Calculated properties

A surface Si atom (bonded to 3 Si, and to Cl of the adsorbate; 0.4 Å below the adsorbate-free surface's top heavy atom; one of 2 alike) beside intact adsorbed AlCl3 on bare Si(100) in the p(2×2) buckled-dimer reconstruction (coverage 0.85 per nm²) was studied in r²SCAN on r²SCAN+rVV10 geometries, where its ground-state Bader charge of Si equals 0.08 e and its Si Bader charge (core-hole state, incl. hole charge) equals -0.73 e. H_i-Hf_Si in alpha-quartz SiO2 (charge +1) was studied in r2SCAN, where its Bader effective charge of an individual Si atom at a distance of 4.3 Å from the defect center equals 3.23 e. Within r²SCAN on r²SCAN+rVV10 geometries, a Si atom (in C2H8NSi; bonded to 2 H and N, and to Co of the surface) of reacted SiH3(NMe2) (split into C2H8NSi (on Co and Si) and H (on Co and Si)) on adsorbate-free CoSi2(111) cut to expose an intact Si-Co-Si sandwich layer (coverage 0.91 per nm²) (remark: other products may be lower) is found to have a ground-state Bader charge of Si of 1.99 e, a Si Bader charge (core-hole state, incl. hole charge) of 1.19 e and an adsorbate's uptake of Bader electrons in response to core ionisation (overstates the charge transfer) of 0.99. V_N-B_Si in beta-Si3N4 (charge 0, on the N site with 3 Si at 1.73 Å, atom: Si with 3 N at 1.75 to 1.76 Å, 1.6 Å from the defect) was studied in r2SCAN (remark: the vacancy's electrons may be shared out unevenly), where its ground-state Bader charge of Si equals 2.29 e and its change in Si Bader charge relative to the perfect crystal equals -0.79 e. V_C-O_C in 4H-SiC (4H polytype, charge 0, on the C site with 4 Si at 1.89 Å and the C site with 4 Si at 1.88 to 1.90 Å) was studied in r2SCAN (remark: the vacancy's electrons may be shared out unevenly), where its Bader effective charge of an individual Si atom at a distance of 1.3 Å from the defect center equals 1.21 e, its Bader effective charge of an individual Si atom at a distance of 2.0 Å from the defect center equals 2.79 e, its mean Bader charge on 2 Si atoms at 2.4 Å from the defect centre equals 1.77 e, its mean Bader charge on 2 C atoms at 2.7 Å from the defect centre equals -2.58 e, its mean Bader charge on 2 Si atoms at 3.0 Å from the defect centre equals 2.80 e and its Bader effective charge of an individual Si atom at a distance of 3.5 Å from the defect center equals 1.85 e.